{"formula": "chalcopyrite magnesium silicon nitride", "sg": "I-42d, No. 122", "case": "-1.2% equibiaxial strain in (001)", "xc": "r2SCAN", "wavenumber of the lowest-lying optical phonon at the Brillouin zone centre (negative if imaginary) [1/cm]": 317.4}
{"formula": "trigonal InGa2As3", "sg": "P3m1, No. 156", "xc": "PET-OMAD-S+D3(BJ) (machine-learned potential)", "wavenumber of the lowest-lying optical phonon at the Brillouin zone centre (negative if imaginary) [1/cm]": 37.45}